r²SCAN run on Al-rich planar antiphase boundary with habit plane (1 0 0) and shift vector 1/2[1 -1 1] in RhAl with the CsCl structure (remark: not checked against measurements) finished: APB energy, Al-rich limit (μ_Al of elemental Al) = 0.312 J/m2
HSE06 run on elemental silicon (Si), boron–gold complex (B_Si–Au_Si), charge 0, spin 1, about C1 symmetry, nucleus: Si with 4 Si at 2.35 to 2.39 Å, 3.6 Å from the atom with the most spin, mean of 2 alike (remark: the ground state is unsure) finished: net spin within the atom's Voronoi cell = 0.049 electrons, spin-up minus spin-down s occupation in the atom's PAW sphere = 0.005 electrons, l = 1 component of the spin population in the atom's PAW sphere = 0.020 electrons, integrated d spin density inside the atomic PAW sphere = 0.001 electrons